First-principles data

At the r2SCAN+U level, Co5Ge3Li4O16 (P2) shows a largest atomic magnetic moment of 1.04 μ_B, a saturation magnetization of 0.00 T and an energy change from FM to the most stable non-FM ordering of -2 meV per magnetic atom.
According to r²SCAN, URu2Si2 (I4/mmm) (remark: the magnetic order is undecided) has a largest atomic magnetic moment of 2.26 μ_B, a saturation magnetization of 0.33 T, an absolute DOS spin polarization at EF of 3 % and an energy change from FM to the most stable non-FM ordering of 0.0 meV per magnetic atom. In the lab, URu2Si2 (I4/mmm) shows an ordered moment of 0.03 μB (CeCu2Si2 type, for U).
At the r2SCAN+rVV10 level, gadolinium zirconium oxide (Gd2ZrO5) (Cmcm) shows a largest atomic magnetic moment of 6.83 μ_B, a saturation magnetization of 0.00 T and an energy change from FM to the most stable non-FM ordering of -4 meV per magnetic atom.
According to r2SCAN+U+rVV10, Ni(BF4)F (C2/c) has a largest atomic magnetic moment of 1.73 μ_B, a saturation magnetization of 0.00 T and an energy change from FM to the most stable non-FM ordering of -6 meV per magnetic atom.
At the r²SCAN level, GdLa3O23SW6 (P1) (remark: the magnetic order is undecided) shows a largest atomic magnetic moment of 6.88 μ_B, a saturation magnetization of 0.16 T and an energy change from FM to the most stable non-FM ordering of 0.0 meV per magnetic atom.
At the r2SCAN+U level, chromium molybdenum oxide (CrMoO4) (I4_1md) shows a largest atomic magnetic moment of 2.41 μ_B and an energy change from FM to the most stable non-FM ordering of 18 meV per magnetic atom.
At the HSE level, yttrium copper beryllium oxide (Y7Cu16BeO32) (P1) (remark: the magnetic order is undecided) shows a largest atomic magnetic moment of 0.71 μ_B, a saturation magnetization of 0.02 T and an energy change from FM to the most stable non-FM ordering of -1.5 meV per magnetic atom.
According to r2SCAN+U, AlCa3FeO12Si3 (Ia-3) has a largest atomic magnetic moment of 4.05 μ_B, a saturation magnetization of 0.00 T and an energy change from FM to the most stable non-FM ordering of -5 meV per magnetic atom.
According to GGA-PBEsol, Ti4CuAu3 intermetallic (Pmm2) has a largest atomic magnetic moment of 0.55 μ_B, a saturation magnetization of 0.00 T, an absolute DOS spin polarization at EF of 0.00 % and an energy change from FM to the most stable non-FM ordering of -15 meV per magnetic atom.
According to r²SCAN, Pt5Ag intermetallic (Pmmn) (remark: the magnetic order is undecided) has a largest atomic magnetic moment of 0.20 μ_B, a saturation magnetization of 0.10 T, an absolute DOS spin polarization at EF of 12 % and an energy change from FM to the most stable non-FM ordering of 0.0 meV per magnetic atom.
According to r²SCAN, manganese cobalt iridium silicide (Mn5Co8Ir2Si5) (I4/m) has a largest atomic magnetic moment of 3.23 μ_B, a saturation magnetization of 1.27 T, an absolute DOS spin polarization at EF of 100 % and an energy change from FM to the most stable non-FM ordering of 103 meV per magnetic atom.
At the r2SCAN+rVV10 level, Ga32MoSb16Sn7Te8 (P-42m) shows a largest atomic magnetic moment of 1.59 μ_B, a saturation magnetization of 0.00 T and an energy change from FM to the most stable non-FM ordering of -3 meV per magnetic atom.
According to r²SCAN, AsCeGeO6 (P312) (remark: the magnetic order is undecided) has a largest atomic magnetic moment of 0.96 μ_B, a saturation magnetization of 0.11 T and an energy change from FM to the most stable non-FM ordering of 0.0 meV per magnetic atom.
At the r²SCAN level, Co2ZnAl intermetallic (Fm-3m) shows a largest atomic magnetic moment of 0.70 μ_B, a saturation magnetization of 0.00 T, an absolute DOS spin polarization at EF of 0.00 % and an energy change from FM to the most stable non-FM ordering of -17.1 meV per magnetic atom.
According to r²SCAN, iron platinum silicide (FePtSi) (Pnma) has a largest atomic magnetic moment of 2.64 μ_B, a saturation magnetization of 0.00 T, an absolute DOS spin polarization at EF of 0.00 % and an energy change from FM to the most stable non-FM ordering of -17 meV per magnetic atom.
At the r2SCAN+U level, CsLiNi12O18Sb2 (P-1) shows a largest atomic magnetic moment of 1.67 μ_B, a saturation magnetization of 0.00 T and an energy change from FM to the most stable non-FM ordering of -63 meV per magnetic atom.